According to r2SCAN+rVV10, Fm-3m HfC(100) on P21/c Ba3As14(001) has a minimum interfacial distance of 1.94 Å and an interface dipole potential of -0.390 eV.

According to r2SCAN+rVV10, P2/c MgWO4(010) on Ibam Ba2ZnAs2(010) has a work of separation of 0.798 J m-2, a minimum interfacial distance of 2.75 Å and an interface dipole potential of 1.05 eV.

At the HSE06 + spin-orbit coupling level, Hg0.375Mg0.625S0.9375Se0.0625/Zn0.125Cd0.875S on Zn0.5625Mg0.4375Se(001) shows a conduction band discontinuity ΔE_c (positive if higher in Zn0.125Cd0.875S) of -0.0632 eV, a valence band discontinuity ΔE_v (positive if higher in Hg0.375Mg0.625S0.9375Se0.0625) of -0.0690 eV, a computed energy gap of Hg0.375Mg0.625S0.9375Se0.0625 of 2.32 eV and a computed energy gap of Zn0.125Cd0.875S of 2.19 eV.

At the r2SCAN with hybrid band edges level, amorphous Al0.7La0.3O0.91N0.39 on GaN (remark: a learned potential made the glass) shows a valence band discontinuity ΔE_v (positive if higher in GaN) of -0.162 eV.

According to r2SCAN+rVV10 with HSE06 band edges, Au(110) (Fm-3m) on a KLuS2(10-14) (R-3m) substrate, coincidence cell 2 (remark: this method failed a lab check: a barrier's change between two metals on one substrate) has a barrier height Φ_Bn of 1.24 eV and a barrier height Φ_Bp of 2.04 eV.

At the r2SCAN+rVV10 level, I4/mmm Pr2O2Te(103) on Fd-3m Ge(110), fit 3 shows a work of separation of 1.02 J m-2, a minimum interfacial distance of 1.89 Å and an interface dipole potential of -1.04 eV.

According to r2SCAN+rVV10 with HSE06 band edges, RbBr(100) (Fm-3m) on an IrF3(10-14) (R-3c) substrate, coincidence cell 2 has a valence band discontinuity ΔE_v (positive if higher in RbBr) of -1.87 eV and a conduction band discontinuity ΔE_c (positive if higher in RbBr) of 0.258 eV.

At the an estimate of the branch point (r2SCAN) level, indium(II) sulfide (InS) [Pnnm, no. 58] shows a branch-point energy relative to the valence band maximum of 0.82 eV.

At the r2SCAN+rVV10 with HSE06 band edges level, AgCl(110) (Fm-3m) on a CuGaS2(110) (I-42d) substrate shows a valence band discontinuity ΔE_v (positive if higher in AgCl) of -1.07 eV and a conduction band discontinuity ΔE_c (positive if higher in AgCl) of -0.897 eV.

At the r²SCAN level, pyrochlore yttrium hafnate shows a mean atomic volume of 13.0 A^3/atom.

According to r2SCAN+rVV10, AlGaAs2(100) (P-4m2) [zincblende (110)]/Cu2WS4(001) (I-42m), coincidence cell 2 has a work of separation of 0.363 J m-2, a minimum interfacial distance of 2.37 Å and an interface dipole potential of 0.473 eV.

According to r2SCAN+rVV10, Pm-3m PrB6(111) on R-3m Bi2Te3(0001) (remark: this method failed a lab check: work of separation) has a work of separation of 0.406 J m-2.